[r²SCAN+rVV10] CsKZrS3 (space group C2/c): hole mass (at 15° from c) = 0.84 m_e, hole mass (at 15° from the normal to the bc plane) = 1.7 m_e
[r²SCAN] BaAl₂Ti₂O₈ (space group P3̄): hole mass (in the ab plane) = 11 m_e, hole mass (along c) = 2.3 m_e
[r²SCAN] Li₂CeSc₂Se₆ (space group C2/m): hole mass (normal to the ab plane) = 0.67 m_e, hole mass (along a) = 1.8 m_e, hole mass (along b) = 2.0 m_e
[r²SCAN] ZnGa₂O₄ (space group Imma): hole mass (along a) = 0.84 m_e, hole mass (along b) = 12 m_e
[r²SCAN+U] NaVO(PO4) (space group P21/c): hole mass (at 6° from the normal to the bc plane) = 2.0 m_e, hole mass (along b) = 14 m_e
[r²SCAN] CrTiVSe₄ (space group Cm): hole mass (along b) = 2.6 m_e, hole mass (at 10° from c) = 3.3 m_e, hole mass (at 10° from the normal to the bc plane) = 8.3 m_e
[r²SCAN+U] CdNiGe₂O₆ (space group C2/c): hole mass (along c) = 2.2 m_e, hole mass (along b) = 22 m_e
[r²SCAN+rVV10] C₂₂H₂₈MgN₂O₁₀ (space group P1̄): hole mass (at 21° from a) = 2.7 m_e, hole mass (along [10−1]) = 4.1 m_e
[r²SCAN] La₂MgTiO₆ (space group C2/m): hole mass (along b) = 1.0 m_e, hole mass (at 16° from the normal to the bc plane) = 3.0 m_e, hole mass (at 16° from c) = 5.8 m_e
[r²SCAN+U+rVV10] CrIrBr6 (space group C2): hole mass (at 7° from c) = 1.8 m_e, hole mass (along b) = 2.7 m_e, hole mass (at 7° from the normal to the bc plane) = 3.0 m_e
[r²SCAN] Li₃LuS₃ (space group R3̄): hole mass (in the ab plane) = 2.0 m_e, hole mass (along c) = 0.36 m_e
[r²SCAN+U] Nd₃FeO₆ (space group Cmc2₁): hole mass (along c) = 4.6 m_e, hole mass (along b) = 13 m_e, hole mass (along a) = 23 m_e
[r²SCAN] BaAg2Hg2O4 (space group P4/nbm): hole mass (in the ab plane) = 2.5 m_e, hole mass (along c) = 0.91 m_e
[r²SCAN+rVV10] C₁₆H₂₄N₆O₂₂ (space group P1̄): hole mass (at 10° from the normal to the ab plane) = 4.5 m_e, hole mass (at 9° from b) = 20 m_e, hole mass (at 13° from the normal to the bc plane) = 36 m_e
[r²SCAN+rVV10] C₃H₃IO₂ (space group Cmce): hole mass (along a) = 2.3 m_e, hole mass (along b) = 3.7 m_e, hole mass (along c) = 49 m_e
[r²SCAN] AgNb₁₃O₃₃ (space group C2): hole mass (along b) = 1.5 m_e, hole mass (along a) = 45 m_e
[r²SCAN+U] Ca2CoZrO6 (space group P21/c): hole mass (along a) = 3.5 m_e, hole mass (along b) = 4.4 m_e, hole mass (normal to the ab plane) = 13 m_e
[r²SCAN+U] CuUF₆ (space group P1̄): hole mass (at 6° from the normal to the bc plane) = 2.8 m_e, hole mass (at 4° from [011]) = 4.6 m_e, hole mass (at 12° from [01−1]) = 13 m_e
[r²SCAN+rVV10] Y₂SnTe₄ (space group C2/m): hole mass (at 31° from [101]) = 0.54 m_e, hole mass (at 12° from [10−1]) = 0.58 m_e, hole mass (along b) = 0.81 m_e
[r²SCAN] Cu₂CdSiSe₄ (space group I4̄2m): hole mass (in the ab plane) = 0.84 m_e, hole mass (along c) = 0.74 m_e
[r²SCAN] AgMo₂SbO₈ (space group I4̄): hole mass (in the ab plane) = 1.7 m_e, hole mass (along c) = 43 m_e
[r²SCAN+U] Sr₃CrSbO₇ (space group I4mm): hole mass (in the ab plane) = 2.2 m_e
[r²SCAN+rVV10] Rb₂AgInBr₆ (space group P2₁/c): hole mass (along b) = 0.85 m_e, hole mass (at 2° from a) = 0.95 m_e, hole mass (at 2° from the normal to the ab plane) = 1.2 m_e
[r²SCAN] CrCmS₃ (space group Pnma): hole mass (along b) = 0.36 m_e, hole mass (along a) = 0.46 m_e, hole mass (along c) = 2.6 m_e